Formula & Space group & Functional & Result \\
\hline
AgPtO2 & P2/m & r2SCAN & me* along b 0.40 m_e; electron effective mass m* along a direction tilted 14° from the reciprocal axis a* 0.55 m_e; me* (14° from [001]) 2.4 m_e \\
scotlandite (PbSO3) & - & r2SCAN & electron effective mass along a direction 19° from the reciprocal axis c* 0.55 m_e; me* along b 0.67 m_e; electron mass 19° off the a-axis 1.6 m_e \\
RaSr2OsO6(O2) & P2/m & r2SCAN & electron mass 3° off the a-axis 0.69 m_e; electron effective mass along a direction 3° from the reciprocal axis c* 2.3 m_e; me* along b 2.3 m_e \\
CrAsO4 & Imma & r²SCAN+U & me* along b 0.56 m_e; me* along a 18 m_e; conduction-band effective mass along c 19 m_e \\
LiVF4 & P2/c & r²SCAN+U & me* along b 7.7 m_e; electron effective mass along a direction 2° from the reciprocal axis c* 9.6 m_e \\
C10H10BrF6N2P & P2_1/c & r²SCAN+rVV10 & electron mass 20° off the a-axis 1.4 m_e; me* at 14° from [101] 2.4 m_e; me* along b 2.6 m_e \\
NaSmSiO4 & Pnma & r2SCAN & conduction-band effective mass along c 0.52 m_e; me* along a 0.54 m_e; me* along b 0.57 m_e \\
Rb2Cu2HgCl6 & C2/m & r²SCAN+rVV10 & me* along b 0.30 m_e; electron effective mass along a direction 2° from the reciprocal axis c* 0.42 m_e; electron mass 2° off the a-axis 1.0 m_e \\
RbPuTe4 & P4/nbm & r²SCAN+rVV10 & electron effective mass in the ab plane 3.8 m_e \\
Rb2Ca2BiAs & P4mm & r²SCAN+rVV10 & electron effective mass in the ab plane 0.21 m_e; conduction-band effective mass along c 0.27 m_e \\
Na2OsCl6 & R-3 & r²SCAN+rVV10 & electron effective mass in the ab plane 17 m_e; conduction-band effective mass along c 14 m_e \\
SrCoIO6 & P312 & r2SCAN & electron effective mass in the ab plane 2.4 m_e; conduction-band effective mass along c 16 m_e \\
LiCuHfSe3 & P2_1/m & r2SCAN & me* along b 0.29 m_e; me* along a 0.46 m_e; conduction-band effective mass normal to the (001) plane 8.6 m_e \\
Rb2BaPu2O7 & I4/mmm & r2SCAN & electron effective mass in the ab plane 44 m_e \\
KBaAmO4 & I4mm & r2SCAN & electron effective mass in the ab plane 4.5 m_e \\
NaPdIO6 & P-31c & r2SCAN & electron effective mass in the ab plane 3.5 m_e; conduction-band effective mass along c 35 m_e \\
NaSr2SbO & P4/mmm & r²SCAN+rVV10 & electron effective mass in the ab plane 0.33 m_e; conduction-band effective mass along c 0.12 m_e \\
La2ONCl & C2/m & r2SCAN & me* (3° from [001]) 0.89 m_e; me* along b 1.8 m_e; electron effective mass m* along a direction tilted 3° from the reciprocal axis a* 5.1 m_e \\
Ca11GaSb9 & Iba2 & r²SCAN+rVV10 & me* along b 1.5 m_e; conduction-band effective mass along c 1.7 m_e; me* along a 3.2 m_e \\
C10H10Cl6CoN2 & P-1 & r²SCAN+rVV10 & effective electron mass at 8° to the b* axis 9.2 m_e; electron mass 8° off the a-axis 15 m_e \\
KAgZrF6 & P312 & r2SCAN & electron effective mass in the ab plane 0.71 m_e; conduction-band effective mass along c 0.87 m_e \\
LaCrSeO6 & P-31c & r²SCAN+U & electron effective mass in the ab plane 4.9 m_e; conduction-band effective mass along c 3.2 m_e \\
Co3Cr(PO4)4 & Pm & r²SCAN+U & electron effective mass m* parallel to the reciprocal axis a* 9.8 m_e \\
FrGdS2 & R-3m & r²SCAN+rVV10 & electron effective mass in the ab plane 0.47 m_e; conduction-band effective mass along c 0.59 m_e \\
ordered Ga0.75Al0.25Se & P6_3mc & r²SCAN+rVV10 & electron effective mass in the ab plane 0.43 m_e; conduction-band effective mass along c 0.70 m_e \\
Rb3Ca2US6 & C2/m & r²SCAN+rVV10 & electron mass 16° off the a-axis 5.8 m_e; me* along b 7.0 m_e; electron effective mass along a direction 16° from the reciprocal axis c* 11 m_e \\
Cs2PtSb2 & Cmcm & r²SCAN+rVV10 & me* along a 0.35 m_e; conduction-band effective mass along c 0.80 m_e; me* along b 1.2 m_e \\
orthorhombic BaSi2 & Pnma & r2SCAN & conduction-band effective mass along c 0.48 m_e; me* along b 0.54 m_e; me* along a 1.1 m_e \\
K3ErBi2Te6 & C2/m & r²SCAN+rVV10 & me* along b 0.29 m_e; me* along a 0.30 m_e; conduction-band effective mass normal to the (001) plane 9.8 m_e \\
CsSeF6 & R-3m & r2SCAN & electron effective mass in the ab plane 4.3 m_e \\
Rb3BrClF & P2_1/m & r²SCAN+rVV10 & me* at 4° from [101] 0.42 m_e; electron effective mass perpendicular to that direction 0.43 m_e \\
CsErSiS4 & P2_12_12_1 & r²SCAN+rVV10 & me* along b 0.81 m_e; me* along a 1.3 m_e \\